Computed values

cubic Al1 Ru1 [Pm-3m, no. 221], (6 -1 1)-oriented surface, unreconstructed, vicinal to Al-ended (100), lowest-energy edge termination in PBEsol at midway chemical potentials, whose least coordinated atom is Al with 6 neighbours, stoichiometric by r2SCAN+rVV10 on rescaled PBEsol geometries (remark: not checked against measurements) => WF 3.8 eV